Simulation summary

- Be$_{3}$Se$_{2}$S [Imm2]: r²SCAN+rVV10 ΔH$_{f}$ -1.03 eV/atom
- Co$_{8}$Ta [P$\bar{3}$1m]: r²SCAN ΔH$_{f}$ 0.05 eV/atom
- CsSc17Hf8Se28S14 [C2/m]: r²SCAN+rVV10 net magnetic moment μ 0.00 Bohr magnetons per atom
- In7SnCAs7S32 [P1], (100) surface: r²SCAN+rVV10 surface energy 0.46 J/m2
- Ni$_{5}$Ge$_{3}$ (131) surface [C2/c], nonmagnetic calculation: r²SCAN surface energy 1.47 J/m2
- LiMgCuAl [F-43m]: r²SCAN net magnetic moment μ 0.00 Bohr magnetons per atom
- Ga$_{5}$Os$_{2}$Si (201) surface [C2/m]: r²SCAN workfunction 4.43 eV
- CaBe2Ge2-type Ni$_{2}$ThP$_{2}$: r²SCAN ρ 9.04 g/cm^3, signed distance to the hull of all other phases (positive above) 44 meV per atom, E$_{coh}$ per atom 5.48 eV/atom, electronic density of states at the Fermi level N(E$_{F}$) 0.43 per eV per atom
- boron nitride (10$\bar{1}$1) surface [R3m]: r²SCAN (remark: may be polar) surface energy 2.88 J/m2
- Cs2KLi2SiSe2 [P-42m]: HSE06 calculated bandgap 2.08 eV
- Cu$_{2}$SiO$_{3}$ [P$\bar{4}$2m]: the study of doping limits (r²SCAN, against HSE06's band edges) p-type doping limit above the VBM -1.29 eV
- Ti$_{3}$Pb$_{2}$O$_{8}$ (100) surface [C2/m]: the study of adsorption in HSE06 (starting from r²SCAN+rVV10's structures) adsorption energy E$_{ads}$ of CO calculated with the HSE06 hybrid functional -0.06 eV
- Sc7WN9 [P312]: r²SCAN ΔH$_{f}$ -1.81 eV/atom
- Mg$_{2}$Ca$_{7}$N$_{6}$ [C2/m]: r²SCAN+U ρ 2.93 g/cm^3, signed distance to the hull of all other phases (positive above) 50 meV per atom
- Ba2Ru2Cu4P5 [I4/mmm]: r²SCAN mean atomic volume 18.3 Å³/atom
- CuAcTeS [P2$_{1}$/c]: r²SCAN+rVV10 mean atomic volume 25.0 Å³/atom
- Co$_{7}$Ge (111) surface [C2/m]: r²SCAN surface energy 2.07 J/m2
- Sm$_{2}$Pr$_{3}$Ge$_{3}$ (0001) surface [P6$_{3}$/mcm]: GGA-PBEsol workfunction 2.53 eV
- GaTa$_{3}$C$_{2}$ [P6$_{3}$/mmc]: r²SCAN bulk modulus B$_{0}$ 244 GPa
- FeMnYO$_{4}$ [Pnma]: r²SCAN largest atom-resolved magnetic moment 4.05 μB, saturation magnetic polarisation J$_{s}$ 0.00 T, lowest energy among non-FM spin configurations, referenced to FM -168 meV per magnetic atom
- SrRuSi [P4/nmm]: GGA-PBEsol mean atomic volume 22.7 Å³/atom
- Sn$_{12}$CdSr$_{11}$O$_{24}$ [Amm2]: HSE06+D3 ΔH$_{f}$ -1.96 eV/atom
- BeCaPH [P3m1]: HSE06 calculated bandgap 1.81 eV
- AlGaMo [I4$_{1}$md]: HSE06 net magnetic moment μ 0.00 Bohr magnetons per atom